Simulation summary

With HSEsol, we obtain for the (110) surface of Ti2PdCu2 (space group P4/nmm) (9.0 Å film) a vacuum work function of 4.55 eV.
Calculations on the (110) surface plane of LaAuCuGa2 intermetallic (space group No. 129) (4.3 Å film) with r2SCAN yield a vacuum work function of 3.91 eV.
Calculations on the (010) surface plane of strontium scandium zirconium oxide Sr2ScZrO6 (space group No. 14) (11.6 Å film) with r2SCAN yield a vacuum work function of 6.53 eV.
Calculations on the (101) surface plane of MgSc3Au2 intermetallic (space group No. 123) (13.0 Å film) with r2SCAN+SOC yield a vacuum work function of 3.70 eV.
Calculations on the (001) surface plane of titanium tantalum carbide Ti2Ta2C3 (space group No. 12) (5.2 Å film) with HSE06 yield a vacuum work function of 3.33 eV.
Calculations on a film, in (110) orientation, of platinum germanide PtGe2 (about 11 Å thick) with rMS-RPBEl yield a vacuum work function of 4.61 eV.
With SCAN+rVV10, we obtain for the (110) surface plane of PtSbSe (space group No. 31) (9.6 Å film) a vacuum work function of 4.85 eV.
Calculations on a two-dimensional crystal of InVCGe (space group No. 160) (1 layer) with r2SCAN+rVV10 (remark: doubtful) yield a vacuum work function of 3.92 eV.
With HISS, we obtain for the (10-10) surface plane of CoPt5 intermetallic (space group No. 189) (12.3 Å film) a vacuum work function of 4.94 eV.
Calculations on the (100) surface plane of Pd3Bi intermetallic (space group No. 51) (7.0 Å film) with PBEsol yield a vacuum work function of 4.71 eV.
Calculations on the (110) surface plane of V3Mo intermetallic (space group No. 63) (9.8 Å film) with rev-vdW-DF2 yield a vacuum work function of 4.01 eV.
Calculations on the (11-20) surface plane of RhPd intermetallic (space group No. 156) (6.8 Å film) with r2SCAN yield a vacuum work function of 4.68 eV.
With LDA, we obtain for the (001) surface plane of titanium tantalum germanide TiTaGe (space group No. 139) (14.1 Å film) a vacuum work function of 3.90 eV.
Calculations on the (100) surface of Zn2Ga2Al3 (space group C2/m) (5.7 Å film) with PBEsol yield a vacuum work function of 4.25 eV.
With r2SCAN, we obtain for the (101) surface plane of scandium antimonide Sc2Sb (space group No. 129) (11.0 Å film) a vacuum work function of 2.77 eV.
Calculations on the (100) surface of WMoC (space group Pca21) (6.0 Å film) with BLYP yield a vacuum work function of 4.04 eV.
With PBEsol, we obtain for the (001) surface of TiAl2 (space group I41/amd) (6.0 Å film) a vacuum work function of 4.32 eV.
With optB88-vdW, we obtain for the (110) surface plane of ordered MgIn0.8Al0.2 (space group No. 123) (8.9 Å film) a vacuum work function of 4.07 eV.
Calculations on the (110) surface plane of zirconium titanium nitride Zr2Ti2N3 (space group No. 12) (9.0 Å film) with HSE12 yield a vacuum work function of 3.02 eV.
With BLYP, we obtain for the (10-10) surface plane of rubidium sodium phosphide Rb2NaP (space group No. 194) (4.6 Å film) a vacuum work function of 0.62 eV.
Calculations on the (100) surface of Fe2NiAs (space group I-4) (9.1 Å film) with HSE06 (remark: doubtful) yield a vacuum work function of 4.20 eV.
Calculations on a film, in (001) orientation, of Al (about 12 Å thick, with Cu for the outermost Al) with PBEsol yield a vacuum work function of 4.18 eV.
Calculations on the (110) surface plane of Mg3La4Y intermetallic (space group No. 123) (10.9 Å film) with vdW-DF-cx yield a vacuum work function of 2.21 eV.
Calculations on the (10-10) surface plane of ytterbium gold antimonide YbAuSb (space group No. 186) (4.0 Å film) with PBEsol yield a vacuum work function of 4.01 eV.